Formula; Space group; Case; Method; Remark; Substitution energy [eV]
HfSe3; P21/m; In substituting for Se (site 2 of 3), 1 in 24; optB88-vdW; doubtful: it includes the strain energy of another functional's geometry; 0.05
tetragonal AsGaIn2P2; I-4m2, tetragonal; Mg substitutional on Ga (Mg(Ga)), site fraction 1/5; r²SCAN+D3(BJ)-ATM; -; 0.22
Cd3Hg3S5Se; P1; Al substituting for Hg (site 1 of 3), 1 in 9; r²SCAN-L; doubtful: it includes the strain energy of another functional's geometry; -2.09
tetragonal AlBCu2S4; I-4, tetragonal; Sn substitutional on Al (Sn(Al)), site fraction 1/4; r²SCAN; -; 3.45
trigonal Mo2C (molybdenum hemicarbide); P-31m, trigonal; Si substitutional on C (Si(C)) (site 1 of 2), site fraction 1/9; AM05; doubtful: it includes the strain energy of another functional's geometry; 2.88
Nb2CSb; R-3m; Ge substituting for Sb, 1 in 13; GGA-PBEsol; doubtful; -0.01
cubic InNb6Ta; Pm-3, cubic; Ag substitutional on In (Ag(In)), site fraction 1/4; mBEEF; doubtful: it includes the strain energy of another functional's geometry; 1.19
orthorhombic Cu5Pt3; Cmmm, orthorhombic; Li substitutional on Cu (Li(Cu)) (site 1 of 3), site fraction 1/20; HSE; -; -0.48
ZnTa2N4; I41/amd; Li substituting for Zn, 1 in 4; OFR2; doubtful: it includes the strain energy of another functional's geometry; 0.44
monoclinic Cd3HgSe2Te2; Cm, monoclinic; Sb substitutional on Te (Sb(Te)) (next to 2 Cd and 2 Hg), site fraction 1/8; GGA-PBEsol; -; 1.18
rhombohedral Ag2Al7Ca3; R-3m, rhombohedral; Pd substitutional on Ag (Pd(Ag)), site fraction 1/8; GGA-PBEsol; -; -1.22
tetragonal Ag3Cu; P4/nmm, tetragonal; Zn substitutional on Ag (Zn(Ag)) (site 3 of 3), site fraction 1/24; r²SCAN+SOC; doubtful: it includes the strain energy of another functional's geometry; -0.23
tetragonal Cl5Cs2NbSe; I4mm, tetragonal; Te substitutional on Se (Te(Se)), site fraction 1/4; r²SCAN; -; 0.92
tetragonal Ga2LaPd5Y; P4/mmm, tetragonal; Si substitutional on Ga (Si(Ga)), site fraction 1/8; GGA-PBEsol; -; -0.60
orthorhombic YAlO3 (yttrium monoaluminate); Pnma, orthorhombic; Co substitutional on Al (Co(Al)), site fraction 1/8; GGA-PBEsol; doubtful: two programs disagree under PBEsol; 6.45
tetragonal Cr2MnV; I4/mmm, tetragonal; Ni substitutional on Mn (Ni(Mn)), site fraction 1/8; r²SCAN+rVV10; doubtful: the cells may be in different spin or electronic states, so their differences needn't come from the stated change; -5.13
triclinic CaNb3O8; P1, triclinic; Zr substitutional on Nb (Zr(Nb)) (site 3 of 3), site fraction 1/9; PET-OMat-S (machine-learned potential); -; -3.26
D03 Fe3Ga; Fm-3m; Cu substituting for Fe (next to 8 Fe), 1 in 24; r²SCAN; doubtful; 0.54
HfPtS6Sn; -; Al substitutional on Pt (Al(Pt)) in a sheet, site fraction 1/4; r²SCAN; -; -0.70
Ga2Se2Te; I41md; Pd substituting for Ga, 1 in 12; GGA-PBEsol; -; 2.16
orthorhombic ordered Sc0.5In0.5N; Pmma, orthorhombic; O substitutional on N (O(N)) (next to 5 In and 1 Sc), site fraction 1/16; r²SCAN+rVV10; -; -2.14
ScZr5N6; C2/m; C substituting for N (site 1 of 2), 1 in 18; SevenNet-l3i5 (machine-learned potential); -; 1.55
hexagonal Te2Y6Zn; P-62m, hexagonal; Se substitutional on Te (Se(Te)), site fraction 1/6; BEEF-vdW; doubtful: it includes the strain energy of another functional's geometry; -0.21
Sn6Sb2TeSe3; P-1; S substituting for Se (site 2 of 2), 1 in 9; optB88-vdW; doubtful: it includes the strain energy of another functional's geometry; -0.35
D019 SnTi3; -; Ga substitutional on Sn (Ga(Sn)), site fraction 1/6; SevenNet-0 (machine-learned potential); -; 0.04
monoclinic Cd2S3Se3Zn4; Pm, monoclinic; Hg substitutional on Zn (Hg(Zn)) (site 1 of 4), site fraction 1/8; GGA-PBEsol; -; 1.11
tetragonal CdHgSeTe; P-4m2, tetragonal; As substitutional on Te (As(Te)) (next to 4 Hg), site fraction 1/8; SOGGA11; -; 1.52
orthorhombic IrNb; Pmma, orthorhombic; Mg substitutional on Nb (Mg(Nb)) (site 2 of 2), site fraction 1/12; DFT-LDA; doubtful: it includes the strain energy of another functional's geometry; 0.77
Cd3SnSe4; I-42m; Li substituting for Sn, 1 in 4; GGA-PBEsol; -; -2.02
tetragonal Ca2GeN4Si; I-4, tetragonal; Bi substitutional on Si (Bi(Si)), site fraction 1/4; r²SCAN; doubtful; 6.98
rock-salt ZrC; Fm-3m; Ca substituting for Zr, 1 in 16; GGA-PBEsol; -; 4.33
trigonal CdS3TeZn3; P3m1, trigonal; Al substitutional on Cd (Al(Cd)) (next to 1 S and 3 Te), site fraction 1/6; PET-MAD-S 1.6 (machine-learned potential); -; -0.30